Calculated properties

r2SCAN+rVV10 run on C7H14ClN10O6Sm (P-1) finished: number of 2p electrons per nitrogen atom in filled states = 3.4, mean energy of the filled nitrogen 2p states measured from the valence band edge = -4.77 eV, number of 1s electrons per hydrogen atom in filled states = 0.6, mean energy of the filled hydrogen 1s states measured from the valence band edge = -6.17 eV, number of 3p electrons per chlorine atom in filled states = 5.6, mean energy of the filled chlorine 3p states measured from the valence band edge = -1.54 eV